DFT results

Task: estimate the HISS result for oxygen vacancy (V_O) close to the interface between amorphous ZrO2 and amorphous Al2O3 (site in the amorphous ZrO2 film, 1.7 Å off interface 2, bonds to 1 aluminum and 2 zirconium) (remark: one site in one model; shallow levels aren't counted; a nearby site is lower; a lower state of another sort isn't counted; includes a wider rearrangement of the stack; the carrier is trapped on other atoms nearby; a lower structure may be missing).
Answer: energetically favored charge state with the Fermi level at the top of the valence band of amorphous ZrO2 2 e and stable charge state with the Fermi level at the conduction band minimum of a-ZrO2 0.00 e

Q: What does r²SCAN give for a Zn atom (bonded to 4 O; 3.16 Å from the defect) at an O vacancy (charge 0; the missing O was bonded to 1 Ga and 2 Zn; nearest metals Ga at 1.4 Å, Zn at 1.6 Å, Zn at 2.4 Å, Zn at 3.2 Å and In at 3.5 Å) in low-density a-InGaZnO4 model with ρ = 5.24 g·cm⁻³ (remark: such values missed their lab check; a learned potential made the glass)?
A: The C_Q(⁶⁷Zn) is 38.4 MHz and the quadrupole asymmetry parameter η is 0.48.

Q: What does harmonic transition-state theory on optB88-vdW//rev-vdW-DF2 give for the reaction Rh(cod)(Cp)* → Rh(cyclo[CCHCHCHCH])(cod)* + H* on Rh(111) precovered with 5.1 H per nm² (1.57 nm² cell, cod: 1,5-cyclooctadiene) (remark: the same calculation in rev-vdW-DF2 missed its lab check on clean surfaces' barriers; the barrier may be too high, as the path starts above the reactants' lowest state; may be too fast, as any rise to the separated fragments isn't counted)?
A: The log10(kf/s⁻¹) at 200 °C is 10.7, the log10(kf/s⁻¹) at 300 °C is 11.1 and the log10(kf/s⁻¹) at 400 °C is 11.4.

Q: What does transition-state theory on rev-vdW-DF2//r²SCAN+rVV10 give for MoO2Br2 adsorbed on bare TiN(100) surface (1.16 nm² slab cell, gas phase at 10 Pa) (remark: not checked against measurements)?
A: The log10(equilibrium coverage) of the molecularly adsorbed species at 250 °C, as a fraction of sites and with reactions neglected is 0.0.

Task: estimate the HSE06 on r²SCAN+rVV10 geometries result for a MoS2 monolayer on a polar CuInP2Se6 monolayer ((2×2)/(1×1) heterostructure, polar layer lattice-matched by strain and polarized away from the MoS2 on its Cu-free face) (remark: not checked against measurements).
Answer: ΔEv (MoS2 edge minus polar-layer edge) 0.007 eV, MoS2 VB edge position relative to E_vac below the polar layer -5.938 eV, E_CBM(MoS2) − E_CBM(polar layer) 0.003 eV and ECB of MoS2 on the vacuum scale (zero in the vacuum beneath the polar layer) -3.799 eV

Q: What does optB88-vdW//rev-vdW-DF2 give for SiBrN(CH3)2* → SiN(CH3)2* + Br* on the Si-terminated tetragonal MoSi2(112) surface (remark: not checked against measurements)?
A: The ΔEr (each adsorbed species calculated separately) is -0.09 eV.

Q: What does HSE06 give for an O vacancy near the interface of HfO2 on Si(001) (2.7 Å into the amorphous HfO2 from interface 1, the upper (001) face of Si against HfO2, at a site bonded to 3 Hf, Fermi level at the VBM of Si, against O2 molecules) (remark: one site in one model; not checked against measurements)?
A: The E^f (q = +1) is 5.02 eV and the E^f (q = 0) is 6.31 eV.

Task: estimate the r²SCAN-D4//ωB97X-D3(BJ) result for dissociative ionization of gaseous Zn(OSiH3) by electron impact yielding Zn⁺ + SiH3O + 2 e⁻ (remark: not checked against measurements).
Answer: reaction threshold energy from thermochemistry at 0 K 11.53 eV

Q: What does LAK on r²SCAN geometries give for an In atom (bonded to 5 O; to 6 O without the defect; 3.66 Å from the defect) at an O vacancy (charge 0; the missing O was bonded to 4 In; nearest metals In at 1.9 Å, In at 2.1 Å, In at 2.2 Å, Ga at 3.3 Å and In at 3.6 Å) in amorphous In-Ga oxide (In:Ga = 1:2) (remark: such values missed their lab check, which had only other elements; a learned potential made the glass)?
A: The QCC C_Q for In-115 is -378 MHz.

Task: estimate the PBE0-D3(BJ)//ωB97X-D3(BJ) result for the gas-phase dissociative ionization e⁻ + GeH2MeCl → GeH2Cl + CH3⁺ + 2 e⁻ (remark: not checked against measurements).
Answer: reaction threshold energy from thermochemistry at 0 K 13.29 eV

Q: What does HSE06 give for an O vacancy with added 2 F near the interface of amorphous HfO2 on amorphous InGaZn4O7 (1.0 Å into the amorphous HfO2 from interface 1) (remark: one site in one model; shallow levels aren't counted)?
A: The charge state stable throughout the band gap of amorphous InGaZn4O7 is 0.00 e.

Task: estimate the r²SCAN+rVV10 on rescaled rev-vdW-DF2 geometries result for substitutional P at a site 3.1 Å below the W(100) surface (remark: the same calculation in rev-vdW-DF2 missed its lab check on pure metals).
Answer: substitution energy of P for W (P referenced to gas-phase PH3 minus 3/2 H2, W to solid W) 1.21 eV and E_seg (vs. equivalent site 4.6 Å deep, negative when this site is preferred) -0.61 eV